DFT results

We ran mTASK on tetragonal Cs$_3$MnO$_4$ [I-42m] (on the lattice of Cs3ReO4) and found that its net spin moment is 0.25 Bohr magnetons per atom. When rhombohedral Na$_2$InBiBr$_6$ [R3] is calculated with PET-OMat-S (machine-learned potential), the E$_f$ is -1.20 eV/atom. We ran DFT-PBEsol on tetragonal GaVO$_4$ [I4$_1$/a] and found that its calculated smallest direct gap is 2.514 eV. We ran DFT-PBEsol on orthorhombic Pt$_3$PdNi$_4$ [Pmm2] and found that its DOS within ~0.2 eV of E$_F$ is 1.579 states/eV per atom, its DOS spin polarization near E$_F$ is -49.93 % and its highest spin moment of any atom is 0.762 μ_B. We ran r2SCAN+D3(BJ) on trigonal ordered NbWS$_{3.5}$Te$_{0.5}$ [P3m1] and found that its calculated band gap is 0.00 eV. We ran HISS+SOC on monoclinic Nb$_8$Ni$_3$Pd [C2/m] and found that its calculated band gap is 0.00 eV. When La2Ni2SnSiAs2 [P4mm] (+1% biaxial strain in the (001) plane, other dimensions held) is calculated with r2SCAN+SOC, the DOS within ~0.2 eV of E$_F$ is 0.577 states/eV per atom. We ran DFT-PBEsol on Ag2InGaSeTe3 [Cm] (Cm order with 50% unlike pairs) and found that its E$_f$ is -0.23 eV/atom.